Relaxed structures from a DFT study of AlH2F adsorbed on Al-terminated D023-ZrAl3(110)

They can include metastable forms and reference structures, such as a clean host or a free molecule. Learned potentials proposed many of the starting structures, and made any amorphous part.

A slab (Al67FH2Zr18), relaxed in rev-vdW-DF2 with the first 48 atoms held:
88
Lattice="12.1265 0 0 -0.2084 12.1247 0 0 0 25" pbc="T T F"
Al 6.063 0 6
Al 0.993 1.01 6
Al 8.05 2.021 6
Al 2.979 3.031 6
Al 10.036 4.042 6
Al 4.966 5.052 6
Al -0.104 6.062 6
Al 6.952 7.073 6
Al 1.882 8.083 6
Al 8.938 9.094 6
Al 3.869 10.104 6
Al 10.925 11.114 6
Al 3.529 0.505 7.417
Zr 10.662 1.439 7.417
Zr 5.437 2.602 7.417
Al 0.444 3.537 7.417
Al 7.502 4.546 7.417
Zr 2.508 5.481 7.417
Zr 9.41 6.644 7.417
Al 4.416 7.579 7.417
Al 11.474 8.588 7.417
Zr 6.481 9.523 7.417
Zr 1.256 10.685 7.417
Al 8.389 11.62 7.417
Al 6.063 0 8.834
Al 0.993 1.01 8.834
Al 8.05 2.021 8.834
Al 2.979 3.031 8.834
Al 10.036 4.042 8.834
Al 4.966 5.052 8.834
Al -0.104 6.062 8.834
Al 6.952 7.073 8.834
Al 1.882 8.083 8.834
Al 8.938 9.094 8.834
Al 3.869 10.104 8.834
Al 10.925 11.114 8.834
Zr 3.451 0.581 10.25
Al 10.584 1.516 10.25
Al 5.515 2.525 10.25
Zr 0.522 3.46 10.25
Zr 7.423 4.623 10.25
Al 2.43 5.558 10.25
Al 9.488 6.567 10.25
Zr 4.495 7.502 10.25
Zr 11.396 8.665 10.25
Al 6.403 9.599 10.25
Al 1.334 10.608 10.25
Zr 8.467 11.543 10.25
Al 6.065 0.002 11.625
Al 8.052 2.017 11.565
Al 10.034 4.044 11.586
Al -0.099 6.067 11.586
Al 1.881 8.078 11.584
Al 3.872 10.102 11.574
Al 0.992 1.009 11.694
Al 2.968 3.015 11.716
Al 4.976 5.072 11.715
Al 6.942 7.07 11.716
Al 8.946 9.115 11.727
Al 10.903 11.097 11.722
Zr 5.467 2.606 13.021
Zr 9.428 6.645 13.044
Zr 1.256 10.662 13.037
Zr 10.65 1.449 13.053
Zr 2.514 5.47 13.077
Zr 6.459 9.541 13.064
Al 3.474 0.563 13.323
Al 7.444 4.639 13.361
Al 4.475 7.52 13.399
Al 11.406 8.65 13.421
Al 0.515 3.456 13.457
Al 8.407 11.591 13.45
Al 8.048 2.073 14.201
Al 10.032 4.052 14.237
Al -0.103 6.056 14.243
Al 1.877 8.066 14.236
Al 3.848 10.073 14.218
Al 5.791 12.1 14.389
Al 0.991 0.971 14.484
Al 4.971 5.072 14.517
Al 6.947 7.071 14.528
Al 8.939 9.115 14.544
Al 10.902 11.101 14.54
Al 3.006 3.012 14.664
Al 5.311 2.359 15.901
F 5.598 0.538 16.153
H 3.523 2.53 16.251
H 5.917 3.073 17.192

A slab (Al67FH2Zr18), relaxed in rev-vdW-DF2 with the first 48 atoms held:
88
Lattice="12.1265 0 0 -0.2084 12.1247 0 0 0 25" pbc="T T F"
Al 6.063 0 6
Al 0.993 1.01 6
Al 8.05 2.021 6
Al 2.979 3.031 6
Al 10.036 4.042 6
Al 4.966 5.052 6
Al -0.104 6.062 6
Al 6.952 7.073 6
Al 1.882 8.083 6
Al 8.938 9.094 6
Al 3.869 10.104 6
Al 10.925 11.114 6
Al 3.529 0.505 7.417
Zr 10.662 1.439 7.417
Zr 5.437 2.602 7.417
Al 0.444 3.537 7.417
Al 7.502 4.546 7.417
Zr 2.508 5.481 7.417
Zr 9.41 6.644 7.417
Al 4.416 7.579 7.417
Al 11.474 8.588 7.417
Zr 6.481 9.523 7.417
Zr 1.256 10.685 7.417
Al 8.389 11.62 7.417
Al 6.063 0 8.834
Al 0.993 1.01 8.834
Al 8.05 2.021 8.834
Al 2.979 3.031 8.834
Al 10.036 4.042 8.834
Al 4.966 5.052 8.834
Al -0.104 6.062 8.834
Al 6.952 7.073 8.834
Al 1.882 8.083 8.834
Al 8.938 9.094 8.834
Al 3.869 10.104 8.834
Al 10.925 11.114 8.834
Zr 3.451 0.581 10.25
Al 10.584 1.516 10.25
Al 5.515 2.525 10.25
Zr 0.522 3.46 10.25
Zr 7.423 4.623 10.25
Al 2.43 5.558 10.25
Al 9.488 6.567 10.25
Zr 4.495 7.502 10.25
Zr 11.396 8.665 10.25
Al 6.403 9.599 10.25
Al 1.334 10.608 10.25
Zr 8.467 11.543 10.25
Al 8.05 2.023 11.588
Al 10.038 4.044 11.576
Al 12.02 6.06 11.576
Al 1.879 8.083 11.588
Al 3.872 10.107 11.586
Al 5.852 12.122 11.586
Al 1.01 1.031 11.724
Al 2.96 3.014 11.724
Al 4.963 5.052 11.7
Al 6.939 7.06 11.712
Al 8.951 9.107 11.712
Al 10.925 11.117 11.7
Zr 10.651 1.463 13.049
Zr 5.441 2.58 13.042
Zr 2.484 5.491 13.049
Zr 1.278 10.682 13.042
Zr 9.41 6.643 13.055
Zr 6.489 9.515 13.069
Al 3.467 0.566 13.413
Al 0.491 3.49 13.436
Al 7.406 4.628 13.384
Al 4.455 7.519 13.413
Al 11.39 8.682 13.384
Al 8.449 11.582 13.413
Al 8.041 2.034 14.241
Al 10.004 4.048 14.224
Al 12.015 6.094 14.225
Al 1.869 8.091 14.241
Al 3.88 10.103 14.243
Al 5.856 12.113 14.243
Al 1.007 1.027 14.541
Al 2.963 3.017 14.541
Al 4.939 5.032 14.49
Al 10.944 11.141 14.49
Al 6.878 7.088 14.63
Al 8.922 9.168 14.63
Al 9.177 6.873 15.909
H 7.413 6.876 16.279
H 9.139 8.636 16.278
F 9.931 6.13 17.21

A slab (Al67FH2Zr18), relaxed in rev-vdW-DF2 with the first 48 atoms held:
88
Lattice="12.1265 0 0 -0.2084 12.1247 0 0 0 25" pbc="T T F"
Al 6.063 0 6
Al 0.993 1.01 6
Al 8.05 2.021 6
Al 2.979 3.031 6
Al 10.036 4.042 6
Al 4.966 5.052 6
Al -0.104 6.062 6
Al 6.952 7.073 6
Al 1.882 8.083 6
Al 8.938 9.094 6
Al 3.869 10.104 6
Al 10.925 11.114 6
Al 3.529 0.505 7.417
Zr 10.662 1.439 7.417
Zr 5.437 2.602 7.417
Al 0.444 3.537 7.417
Al 7.502 4.546 7.417
Zr 2.508 5.481 7.417
Zr 9.41 6.644 7.417
Al 4.416 7.579 7.417
Al 11.474 8.588 7.417
Zr 6.481 9.523 7.417
Zr 1.256 10.685 7.417
Al 8.389 11.62 7.417
Al 6.063 0 8.834
Al 0.993 1.01 8.834
Al 8.05 2.021 8.834
Al 2.979 3.031 8.834
Al 10.036 4.042 8.834
Al 4.966 5.052 8.834
Al -0.104 6.062 8.834
Al 6.952 7.073 8.834
Al 1.882 8.083 8.834
Al 8.938 9.094 8.834
Al 3.869 10.104 8.834
Al 10.925 11.114 8.834
Zr 3.451 0.581 10.25
Al 10.584 1.516 10.25
Al 5.515 2.525 10.25
Zr 0.522 3.46 10.25
Zr 7.423 4.623 10.25
Al 2.43 5.558 10.25
Al 9.488 6.567 10.25
Zr 4.495 7.502 10.25
Zr 11.396 8.665 10.25
Al 6.403 9.599 10.25
Al 1.334 10.608 10.25
Zr 8.467 11.543 10.25
Al 6.062 0.002 11.609
Al 8.05 2.022 11.576
Al 10.038 4.045 11.583
Al 12.018 6.059 11.582
Al 1.88 8.081 11.572
Al 3.869 10.104 11.605
Al 1.012 1.02 11.721
Al 2.97 3.012 11.722
Al 4.978 5.064 11.717
Al 6.936 7.061 11.717
Al 8.95 9.11 11.714
Al 10.914 11.103 11.715
Zr 10.668 1.453 13.044
Zr 2.496 5.475 13.044
Zr 6.463 9.542 13.041
Zr 1.255 10.668 13.047
Zr 5.457 2.603 13.051
Zr 9.401 6.655 13.062
Al 3.528 0.511 13.421
Al 0.519 3.463 13.436
Al 7.436 4.62 13.408
Al 4.449 7.526 13.356
Al 11.398 8.657 13.42
Al 8.444 11.588 13.353
Al 8.076 2.068 14.218
Al 10.045 4.051 14.235
Al 12.013 6.055 14.233
Al 1.842 8.054 14.214
Al 3.791 10.034 14.348
Al 6.14 0.083 14.355
Al 1.03 1.001 14.538
Al 2.989 2.998 14.541
Al 4.97 5.076 14.541
Al 6.941 7.08 14.543
Al 8.921 9.114 14.54
Al 10.906 11.115 14.537
Al 5.969 9.832 15.902
H 4.176 9.901 16.031
F 6.066 11.68 16.144
H 6.364 9.168 17.296

A slab (Al67FH2Zr18), relaxed in rev-vdW-DF2 with the first 48 atoms held:
88
Lattice="12.1265 0 0 -0.2084 12.1247 0 0 0 25" pbc="T T F"
Al 6.063 0 6
Al 0.993 1.01 6
Al 8.05 2.021 6
Al 2.979 3.031 6
Al 10.036 4.042 6
Al 4.966 5.052 6
Al -0.104 6.062 6
Al 6.952 7.073 6
Al 1.882 8.083 6
Al 8.938 9.094 6
Al 3.869 10.104 6
Al 10.925 11.114 6
Al 3.529 0.505 7.417
Zr 10.662 1.439 7.417
Zr 5.437 2.602 7.417
Al 0.444 3.537 7.417
Al 7.502 4.546 7.417
Zr 2.508 5.481 7.417
Zr 9.41 6.644 7.417
Al 4.416 7.579 7.417
Al 11.474 8.588 7.417
Zr 6.481 9.523 7.417
Zr 1.256 10.685 7.417
Al 8.389 11.62 7.417
Al 6.063 0 8.834
Al 0.993 1.01 8.834
Al 8.05 2.021 8.834
Al 2.979 3.031 8.834
Al 10.036 4.042 8.834
Al 4.966 5.052 8.834
Al -0.104 6.062 8.834
Al 6.952 7.073 8.834
Al 1.882 8.083 8.834
Al 8.938 9.094 8.834
Al 3.869 10.104 8.834
Al 10.925 11.114 8.834
Zr 3.451 0.581 10.25
Al 10.584 1.516 10.25
Al 5.515 2.525 10.25
Zr 0.522 3.46 10.25
Zr 7.423 4.623 10.25
Al 2.43 5.558 10.25
Al 9.488 6.567 10.25
Zr 4.495 7.502 10.25
Zr 11.396 8.665 10.25
Al 6.403 9.599 10.25
Al 1.334 10.608 10.25
Zr 8.467 11.543 10.25
Al 6.067 0.002 11.576
Al 8.054 2.023 11.583
Al 10.033 4.037 11.582
Al 12.02 6.059 11.576
Al 1.882 8.081 11.607
Al 3.871 10.104 11.607
Al 1.009 1.024 11.712
Al 2.969 3.019 11.714
Al 4.975 5.071 11.721
Al 6.933 7.063 11.721
Al 8.95 9.104 11.714
Al 10.911 11.098 11.712
Zr 5.451 2.608 13.044
Zr 2.492 5.477 13.047
Zr 9.404 6.63 13.044
Zr 6.485 9.539 13.047
Zr 1.273 10.668 13.029
Zr 10.673 1.429 13.062
Al 3.497 0.554 13.358
Al 0.512 3.462 13.419
Al 7.428 4.618 13.434
Al 4.423 7.572 13.428
Al 11.424 8.619 13.358
Al 8.465 11.553 13.419
Al 6.102 0.027 14.22
Al 8.06 2.028 14.235
Al 10.028 4.031 14.235
Al 11.996 6.023 14.22
Al 1.817 7.998 14.362
Al 3.953 10.17 14.362
Al 1.01 0.995 14.541
Al 2.978 3.008 14.537
Al 4.957 5.086 14.54
Al 6.918 7.08 14.54
Al 8.961 9.095 14.536
Al 10.94 11.098 14.541
Al 1.711 10.238 15.807
H 1.758 8.461 16.04
H 3.487 10.221 16.041
F 1.105 10.832 17.256

A slab (Al67FH2Zr18), relaxed in rev-vdW-DF2 with the first 48 atoms held:
88
Lattice="12.1265 0 0 -0.2084 12.1247 0 0 0 25" pbc="T T F"
Al 6.063 0 6
Al 0.993 1.01 6
Al 8.05 2.021 6
Al 2.979 3.031 6
Al 10.036 4.042 6
Al 4.966 5.052 6
Al -0.104 6.062 6
Al 6.952 7.073 6
Al 1.882 8.083 6
Al 8.938 9.094 6
Al 3.869 10.104 6
Al 10.925 11.114 6
Al 3.529 0.505 7.417
Zr 10.662 1.439 7.417
Zr 5.437 2.602 7.417
Al 0.444 3.537 7.417
Al 7.502 4.546 7.417
Zr 2.508 5.481 7.417
Zr 9.41 6.644 7.417
Al 4.416 7.579 7.417
Al 11.474 8.588 7.417
Zr 6.481 9.523 7.417
Zr 1.256 10.685 7.417
Al 8.389 11.62 7.417
Al 6.063 0 8.834
Al 0.993 1.01 8.834
Al 8.05 2.021 8.834
Al 2.979 3.031 8.834
Al 10.036 4.042 8.834
Al 4.966 5.052 8.834
Al -0.104 6.062 8.834
Al 6.952 7.073 8.834
Al 1.882 8.083 8.834
Al 8.938 9.094 8.834
Al 3.869 10.104 8.834
Al 10.925 11.114 8.834
Zr 3.451 0.581 10.25
Al 10.584 1.516 10.25
Al 5.515 2.525 10.25
Zr 0.522 3.46 10.25
Zr 7.423 4.623 10.25
Al 2.43 5.558 10.25
Al 9.488 6.567 10.25
Zr 4.495 7.502 10.25
Zr 11.396 8.665 10.25
Al 6.403 9.599 10.25
Al 1.334 10.608 10.25
Zr 8.467 11.543 10.25
Al 8.049 2.017 11.587
Al 10.037 4.044 11.586
Al 12.018 6.061 11.586
Al 1.886 8.084 11.587
Al 3.873 10.106 11.576
Al 5.852 12.123 11.573
Al 1.014 1.028 11.722
Al 2.962 3.012 11.724
Al 4.967 5.051 11.701
Al 6.938 7.059 11.716
Al 8.949 9.106 11.709
Al 10.931 11.117 11.693
Zr 10.66 1.461 13.039
Zr 5.449 2.578 13.046
Zr 2.485 5.486 13.041
Zr 1.281 10.676 13.046
Zr 9.401 6.647 13.065
Zr 6.484 9.524 13.067
Al 3.479 0.554 13.431
Al 0.505 3.477 13.41
Al 7.431 4.604 13.447
Al 4.498 7.485 13.384
Al 11.436 8.645 13.405
Al 8.487 11.545 13.378
Al 6.091 0.003 14.216
Al 8.057 2.017 14.236
Al 10.032 4.053 14.239
Al 12.012 6.063 14.242
Al 1.898 8.075 14.239
Al 3.88 10.074 14.22
Al 1.01 1.027 14.541
Al 2.964 3.015 14.539
Al 4.938 5.024 14.489
Al 10.957 11.138 14.479
Al 6.956 7.025 14.622
Al 9.017 9.082 14.61
Al 6.787 9.441 15.987
H 8.585 9.397 16.25
F 6.656 7.618 16.378
H 6.269 10.236 17.265
